[HSE06] AuTaO3 (R-3c, rhombohedral): formation energy = -1.73 eV/atom
[r2SCAN] In5Al2As4P3 (R3m, rhombohedral): mean electron effective mass = 0.07 m_e